Computed values

- C dangling-bond defect with three C back-bonds near the SiO₂/diamond(111) interface, 0.9 Å into the diamond from interface 1: HSE06 hybrid DFT (remark: one site in one model; this method missed its lab check) C1̄3 Fermi contact hyperfine constant A_iso of the most spin-polarized atom, charge state 0 223.6 MHz